Simulation summary

Formula, Space group, Functional, Result
TiNi2P2, P-3m1, r2SCAN, mean Bader charge (Ti) 1.53 e; mean Bader charge (Ni) 0.12 e; mean Bader charge (P) -0.89 e
C₂H₁₂FFeN₆O₈S₂, C2/c, r²SCAN+rVV10, mean Bader charge (Fe) 2.01 e; mean Bader charge (C) 1.86 e; mean Bader charge (O) -1.40 e; mean Bader charge (N) -1.32 e; mean Bader charge (H) 0.50 e; mean Bader charge (S) 4.08 e
ZrPd₈Sn₂, C2/m, r2SCAN, mean Bader charge (Zr) 1.82 e; mean Bader charge (Pd) -0.42 e; mean Bader charge (Sn) 0.77 e
KCeNiS₃, Cmcm, r2SCAN, mean Bader charge (K) 0.84 e; mean Bader charge (Ce) 1.91 e; mean Bader charge (Ni) 0.54 e; mean Bader charge (S) -1.09 e
KTlPaI₆, P3̄1c, r²SCAN+rVV10, mean Bader charge (K) 0.83 e; mean Bader charge (Tl) 0.64 e; mean Bader charge (Pa) 2.11 e; mean Bader charge (I) -0.60 e
Mg3PtBi, P21/m, r2SCAN, mean Bader charge (Mg) 1.53 e; mean Bader charge (Pt) -2.47 e; mean Bader charge (Bi) -2.13 e
Zr₂CuSb, P2₁/m, r2SCAN, mean Bader charge (Zr) 1.35 e; mean Bader charge (Cu) -1.28 e; mean Bader charge (Sb) -1.42 e
TaPt₆Zn, P4/mmm, r2SCAN, mean Bader charge (Ta) 1.89 e; mean Bader charge (Pt) -0.44 e; mean Bader charge (Zn) 0.75 e
C₃H₄BrCdN₃S, P2₁/c, r²SCAN+rVV10, mean Bader charge (Cd) 1.14 e; mean Bader charge (C) 0.75 e; mean Bader charge (N) -0.99 e; mean Bader charge (H) 0.10 e; mean Bader charge (S) -0.19 e; mean Bader charge (Br) -0.63 e
PbMgSnBr₆, P4₂nm, r²SCAN+rVV10, mean Bader charge (Pb) 1.23 e; mean Bader charge (Mg) 1.72 e; mean Bader charge (Sn) 1.23 e; mean Bader charge (Br) -0.70 e
NbCu₃Zn₂, P4/mmm, r2SCAN, mean Bader charge (Nb) 0.77 e; mean Bader charge (Cu) -0.36 e; mean Bader charge (Zn) 0.15 e
Y3Rh2Zn9, Immm, r2SCAN, mean Bader charge (Y) 1.67 e; mean Bader charge (Rh) -1.01 e; mean Bader charge (Zn) -0.33 e
Cu₆Zn, R3̄, r2SCAN, mean Bader charge (Cu) -0.03 e; mean Bader charge (Zn) 0.19 e
NaAgPb₂Br₆, R3, r²SCAN+rVV10, mean Bader charge (Na) 0.87 e; mean Bader charge (Ag) 0.54 e; mean Bader charge (Pb) 1.22 e; mean Bader charge (Br) -0.64 e
Y3Ni2Ir7, R-3m, r2SCAN, mean Bader charge (Y) 1.79 e; mean Bader charge (Ni) 0.02 e; mean Bader charge (Ir) -0.77 e
Zr₆CP₂, C2/m, r2SCAN, mean Bader charge (Zr) 1.02 e; mean Bader charge (C) -2.20 e; mean Bader charge (P) -1.97 e
AcRhSbO, P4/nmm, r2SCAN, mean Bader charge (Ac) 2.12 e; mean Bader charge (Rh) -0.54 e; mean Bader charge (Sb) -0.13 e; mean Bader charge (O) -1.45 e
Cs₂SrPu₃O₁₂, P1̄, r²SCAN+U, mean Bader charge (Cs) 0.91 e; mean Bader charge (Sr) 1.68 e; mean Bader charge (Pu) 2.76 e; mean Bader charge (O) -0.98 e
Ti₅Ni₄In, P4/m, r2SCAN, mean Bader charge (Ti) 1.23 e; mean Bader charge (Ni) -1.44 e; mean Bader charge (In) -0.43 e
Zr₂Ta₃Si₄, P2₁/c, r2SCAN, mean Bader charge (Zr) 1.45 e; mean Bader charge (Ta) 0.78 e; mean Bader charge (Si) -1.31 e
LiTaO₂F₂, P2₁/c, r2SCAN, mean Bader charge (Li) 0.92 e; mean Bader charge (Ta) 3.12 e; mean Bader charge (O) -1.23 e; mean Bader charge (F) -0.79 e
La₂NiPd₃Ga₂, P3m1, r2SCAN, mean Bader charge (La) 1.52 e; mean Bader charge (Ni) -0.54 e; mean Bader charge (Pd) -0.90 e; mean Bader charge (Ga) 0.09 e
Ca₆Si₂Sb, Immm, r2SCAN, mean Bader charge (Ca) 1.23 e; mean Bader charge (Si) -1.97 e; mean Bader charge (Sb) -2.22 e
TmAgSe₂, P2₁2₁2₁, r2SCAN, mean Bader charge (Ag) 0.34 e; mean Bader charge (Tm) 1.92 e; mean Bader charge (Se) -1.13 e
La₂PtZn₃, Pmm2, r2SCAN, mean Bader charge (La) 1.47 e; mean Bader charge (Pt) -1.50 e; mean Bader charge (Zn) -0.48 e
PbCu₂(SeO₃)₃, P1̄, r²SCAN+U, mean Bader charge (Pb) 1.50 e; mean Bader charge (Cu) 1.26 e; mean Bader charge (Se) 2.06 e; mean Bader charge (O) -1.14 e
SrV2F12, P-4m2, r²SCAN+rVV10, mean Bader charge (Sr) 1.77 e; mean Bader charge (V) 2.61 e; mean Bader charge (F) -0.58 e
Y₃In, Immm, r2SCAN, mean Bader charge (In) -2.14 e
TaNiB3, Cmcm, r2SCAN, mean Bader charge (Ta) 1.61 e; mean Bader charge (Ni) 0.25 e; mean Bader charge (B) -0.62 e
Li₂Ge₃I₈, C2/m, r²SCAN+rVV10, mean Bader charge (Li) 0.90 e; mean Bader charge (Ge) 0.76 e; mean Bader charge (I) -0.51 e
NbMnCo, Imma, r2SCAN, mean Bader charge (Nb) 0.89 e; mean Bader charge (Mn) -0.09 e; mean Bader charge (Co) -0.80 e
SrO, P6₃/mmc, r2SCAN, mean Bader charge (Sr) 1.53 e; mean Bader charge (O) -1.53 e